Simulation summary

SnPbSr$_{2}$O$_{6}$ in Fm-3m, cubic was studied in r2SCAN, where its average electron effective mass equals 0.14 m₀. Ni$_{8}$CoFe$_{2}$Mn in Pmmm, orthorhombic was studied in LDA, where its N(E) within ~0.4 eV of E$_{F}$ equals 0.993 states/eV per atom, its spin polarization near the Fermi level equals -17.38 % and its highest spin magnetic moment among all atomic sites equals 2.901 Bohr magnetons. When ZnSiO3 (R-3) is measured, the density is 5.253 g/cm³ (ilmenite, X-ray density, powder X-ray diffraction) and a = 4.746, c = 13.757 Å (ilmenite). ilmenite-type ZnSiO$_{3}$ was studied in PBE, where its crystallographic density D$_{x}$ equals 5.026 g/cm^3, its average distance from each atom to its closest neighbor equals 1.834 angstrom, its length of lattice vector a equals 4.808 angstrom, its c-axis lattice parameter equals 14.01 angstrom and its mean distance between the silicon site and the 6 closest atoms equals 1.811 angstrom. Within r2SCAN, a sheet of CdBr$_{2}$ (+1.5% biaxial strain in its plane) is found to have a wavenumber of the lowest-lying optical phonon at the Brillouin zone centre (negative if imaginary) of 74.69 cm-1. Within PBEsol, Cu$_{7}$Ag$_{2}$NiPt$_{2}$ in Pmmm, orthorhombic is found to have a formation energy per atom of -0.01 eV atom⁻¹. SnSi3O8 in C2/m (-3% biaxial strain in the (010) plane) was studied in PBE, where its average electron effective mass equals 0.37 m₀. LuLaO$_{3}$ in P3m1, trigonal (-1.2% biaxial strain in the (0001) plane) was studied in PBE (remark: without LO-TO splitting), where its highest optical phonon frequency at Γ equals 510 cm-1. Within PBE, Si$_{4}$C$_{3}$Ge in Cm, monoclinic is found to have a N(E) within ~0.2 eV of E$_{F}$ of 0.145 states/eV per atom.